DFT results

formula & space group & case & functional & remark & result \\
\hline
Zn4S3Se & P3m1 & +0.5% biaxial strain in the (11-20) plane & HSE06@PBE & - & calculated lowest direct band-gap energy E_dir 2.666 eV \\
WSiC₂ & P3m1 & (0001) plane strained biaxially by +2.25% & PBEsol & - & average volume per atom 11.9 Å³ per atom \\
matlockite-type CaFCl & - & +3.6% equibiaxial strain in (100), other strain components zero & PBE & - & electron band mass 0.55 m_e \\
NaLaTi₂O₆ & P4/mmm & [110] axis strained by +1.6%, remaining dimensions unchanged & PBEsol & - & average nearest-neighbor distance 2.085 Å; shortest Na–X distance (X in the first shell) 2.723 Å; maximum distance from Na to its first-shell neighbors 2.853 Å \\
AgBiPCl & Pm & at 1.5 GPa & LDA & doubtful & mean density of states in a window of roughly ±0.2 eV centred on EF 0.194 states/eV per atom \\
Co₃NiFe₄ & Im3̄m & - & MACE-MPA-0 (machine-learned potential) & - & VRH shear modulus G 88.10 GPa; VRH Young's modulus 230.3 GPa; single-crystal elastic constant C11 257.0 GPa; single-crystal elastic constant C12 170.1 GPa; single-crystal elastic constant C44 140.9 GPa; νH 0.307 \\
CuSn₄ & Ccce & (010) plane strained biaxially by -1.5% & PBEsol & doubtful: the k-mesh, or the interpolation on it, may be too coarse & average in-plane stress (tensile positive) -2.444 GPa \\
antiperovskite Sr₃SnO & Pm3̄m & - & HSE06 & - & calculated bandgap energy 0.20 eV \\
monoclinic HfO2 & P21/c & +3% biaxial strain in the (100) plane & PBE & doubtful & average nearest-neighbor distance 2.103 Å; shortest Hf–X distance (X in the first shell) 2.072 Å; maximum distance from Hf to its first-shell neighbors 2.376 Å \\
PtAgCuAl & Pmmm & +1% uniaxial strain parallel to [010] & r2SCAN & - & cell parameter a 3.529 Å; lattice parameter b 3.926 Å; unit-cell parameter c 4.160 Å; density 11.33 g/cc; average nearest-neighbor distance 2.640 Å; shortest Cu–X distance (X in the first shell) 2.640 Å \\
Au₃Ag₃Ga₂ & P6̄m2 & - & PBEsol & - & E_f -0.09 eV atom⁻¹ \\
Cu₂CdSnTe₂S₂ & Fmm2 & (001) plane strained biaxially by +1% & AM05 & - & calculated bandgap energy 0.00 eV \\